formula & space group & case & functional & remark & result \\
\hline
the gas-phase reaction Y(NEt2)3 → Y(NEt2)2 + NEt2 & - & - & ωB97M(2)//PBE0-D3(BJ) & not checked against measurements & bond dissociation enthalpy at 298 K 358.3 kJ/mol \\
(111) surface of silicon with one H atop every top-layer Si atom & - & etch step Cl2(g) → Cl (on a further Si) + Cl (on a further Si), with the surface's Si-Si and Si-Si parted (the first reaction of Cl2 near the Si-Si back bond of (*Si)SiCl3; once the site has reacted with 2 HCl), simulation cell with a 1.15 nm² cross-section parallel to the surface & r²SCAN+rVV10 & - & Cl-Cl distance at the transition state (a bond that the reaction breaks) 2.44 Å; lower bound on the transition state's imaginary frequency 319 cm-1 \\
clean RuAl(110) & - & surface Al atom (bonded to 6 Ru and Al, and to N of the adsorbate; level with the adsorbate-free surface's top heavy atom) beside reacted NF3 (split into N (on Al and Ru) and 3 × F (on Al and Ru)), coverage = 1.00/nm2 & r²SCAN on r²SCAN+rVV10 geometries & other products may be lower & Bader charge of Al (ground state) 1.86 e; Bader charge of Al (with the core hole, counting its charge) 0.70 e \\
the reaction cyclo[C(CH2)CHCHCHCH]* + O* → cyclo[C(CH)CHCHCHCH]* + OH* on Rh(211) & - & - & optB88-vdW//rev-vdW-DF2 & not checked against measurements & reaction energy (each species adsorbed separately) 0.31 eV \\
TaN & P-6m2 & H migration by the interstitial mechanism, no tunneling, in the fastest direction, along [001] & RPBE + harmonic transition-state theory on rescaled r²SCAN geometries and vibrations & not checked against measurements & log10 of the diffusivity in m²/s (100 °C) -26.3; log10 of the diffusivity in m²/s (400 °C) -16.9; log10 of the diffusivity in m²/s (800 °C) -12.5; activation energy of diffusion (Arrhenius slope at 400 °C) 1.57 eV; log10 of the diffusion prefactor D0 in m²/s (400 °C) -5.2 \\
interstitial O in amorphous In-Ga oxide (In:Ga = 1:1) & - & at a site where it rests at charge 0 as a peroxide ion, with O bonded to Ga at 1.89 Å, In at 2.21 Å, and O bonded to In at 2.15 Å, Ga at 2.27 Å, In at 2.37 Å & r²SCAN & a learned potential made the glass; not checked against measurements, and a related check on crystals missed; the RPA puts such levels lower in energy; one site in one model & transition level below conduction band (0/-2) 0.76 eV \\
amorphous InGaZnO4 of low density (5.53 g/cm³) & - & O atom (bonded to 2 In and 1 Zn; 3.45 Å from the defect) at an O vacancy holding one H (charge -1; as H on metal; the missing O was bonded to 3 In and 1 Ga; nearest metals Zn at 1.4 Å, In at 1.8 Å, In at 2.3 Å, Ga at 3.0 Å and Ga at 3.5 Å) & LAK on r²SCAN geometries & such values missed their lab check; a learned potential made the glass; metals trap two of the electrons, and in HSE06 such forms are almost never as stable as charge +1; includes a lasting rearrangement of the glass & quadrupole coupling C_Q of ¹⁷O 4.19 MHz \\
freestanding (011)-oriented HfO$_{2}$ thin film 8 cation layers thick, cut from the ferroelectric orthorhombic Pca2_1 phase & - & polar axis: c, adsorbed H$_{2}$O: 1 per face, cell area: 37 Å² & LDA on r²SCAN+rVV10 geometries & not checked against measurements; includes the effect of the field from its faces' net charge & excess energy per surface area (mean of both faces, relative to the crystal and free H2O at 0 K) 1.026 J/m²; energy relative to the bulk monoclinic (P21/c) phase and free H2O at 0 K 345.9 meV per cation \\